Task: estimate the DFT-r2SCAN result for a H interstitial neighboring a H interstitial in anatase TiO2 (charge +2, atom: Ti with 6 O at 1.90 to 2.20 Å, 2.6 Å from the defect).
Answer: Ti Bader charge q (ground state) 2.33 e and shift in the QTAIM atomic charge of Ti from its value in the defect-free crystal 0.00 e

Task: estimate the LAK with a full core hole on r2SCAN geometries result for an O atom (neighbours Ga at 1.88 Å (which has 4 O), In at 2.06 Å (5 O), In at 2.19 Å (6 O)) in amorphous In-Ga-Zn oxide (In:Ga:Zn = 1:1:2) (defect-free, quenched sample 2, 1 eV broadening, energy scale calibrated to ZnO's measured peak) (remark: not checked against measurements; a learned potential made the glass).
Answer: σ_peak (O K-edge absorption, 1st of 2 peaks) 1.14 Mb and peak absorption cross section at the oxygen K edge (2nd peak out of 2) 0.78 Mb

Q: What does HSE06+rVV10 on r2SCAN+rVV10 geometries give for Pt (single atom) / free-standing pristine 1L 1H-MoSe2 (remark: the same calculation in r2SCAN+rVV10 missed its lab check)?
A: The adsorption energy at the most stable site, relative to the isolated atom (positive = bound) is 2.83 eV.

Task: estimate the DFT-HSE06 result for monoclinic (P21/c) ZrO2 with Ge on 25% of the cation sites (stress-free, one quasi-random Zr24Ge8O64 cell) (remark: not checked against measurements; the monoclinic phase is strongly distorted).
Answer: direction-averaged optical permittivity 4.40